rhombohedral TiGa2BaO6 [R-3m, No. 166]
functional: DFT (r2SCAN)
volume: 12 Å3/atom

GaNbO3 [P-1]
functional: DFT (r2SCAN)
volume: 14 Å3/atom

trigonal In4NiC2 [P-3, No. 147]
functional: DFT (r2SCAN)
volume: 19 Å3/atom

Cu2Au2TiO4 [R-3m]
functional: r2SCAN+U
volume: 13 Å3/atom

monoclinic VCrCaNaO4 [P2/m, No. 10]
functional: DFT (r2SCAN)
volume: 11 Å3/atom

rhombohedral SnHfSe3 [R-3, No. 148]
functional: rev-vdW-DF2
volume: 28 Å3/atom

orthorhombic AlNbTi4 [Cmmm, No. 65]
functional: DFT (r2SCAN)
volume: 17 Å3/atom

hexagonal RuIn2SrO6 [P63, No. 173]
functional: DFT (r2SCAN)
volume: 13 Å3/atom